When La2EuPt3Pb3 (Amm2) is calculated with r²SCAN, the 4f-projected electron count per Eu site in the occupied bands is 6.8, the occupied Eu 4f band center relative to the Fermi level is -0.25 eV, the 5d-projected electron count per Pt site in the occupied bands is 9.0, the occupied Pt 5d band center relative to the Fermi level is -3.25 eV, the 6s-projected electron count per Pb site in the occupied bands is 1.5 and the occupied Pb 6s band center relative to the Fermi level is -8.91 eV. When AlAuCu2Se4 (I-42m) is calculated with r²SCAN, the 3d-projected electron count per Cu site in the occupied bands is 9.6, the occupied Cu 3d band center relative to the Fermi level is -2.29 eV, the 5d-projected electron count per Au site in the occupied bands is 9.6, the occupied Au 5d band center relative to the Fermi level is -3.71 eV, the 3p-projected electron count per Al site in the occupied bands is 1.7 and the 4p-projected electron count per Se site in the occupied bands is 4.7. We ran r²SCAN on InRh3Zr2 (P-3m1) and found that its 5p-projected electron count per In site in the occupied bands is 2.3 and its occupied In 5p band center relative to the Fermi level is -3.53 eV. When Au2RhBa8Sb (P2/m) is calculated with r²SCAN, the 5s-projected electron count per Sb site in the occupied bands is 1.9, the occupied Sb 5s band center relative to the Fermi level is -8.65 eV, the 5p-projected electron count per Sb site in the occupied bands is 5.0 and the occupied Sb 5p band center relative to the Fermi level is -1.89 eV. When CeP2 (Cc) is calculated with r²SCAN, the 5d-projected electron count per Ce site in the occupied bands is 2.0, the barycentre of the filled part of the Ce 5d band referenced to the valence band edge E_v is -3.63 eV, the 4f-projected electron count per Ce site in the occupied bands is 1.2, the barycentre of the filled part of the Ce 4f band referenced to the valence band edge E_v is -0.43 eV, the 3p-projected electron count per P site in the occupied bands is 3.5 and the barycentre of the filled part of the P 3p band referenced to the valence band edge E_v is -3.45 eV. We ran r2SCAN+U on VIn2F4 (Pbam) and found that its 2p-projected electron count per F site in the occupied bands is 5.6 and its occupied F 2p band center relative to the Fermi level is -6.48 eV. When LaYRh2 (P4/mmm) is calculated with r²SCAN, the 4d-projected electron count per Rh site in the occupied bands is 8.4 and the occupied Rh 4d band center relative to the Fermi level is -2.21 eV. When AlCuNiHf (P-6m2) is calculated with r²SCAN, the 5d-projected electron count per Hf site in the occupied bands is 3.2, the occupied Hf 5d band center relative to the Fermi level is -2.60 eV, the 3d-projected electron count per Ni site in the occupied bands is 8.8, the occupied Ni 3d band center relative to the Fermi level is -2.19 eV, the 3d-projected electron count per Cu site in the occupied bands is 9.6 and the occupied Cu 3d band center relative to the Fermi level is -3.89 eV.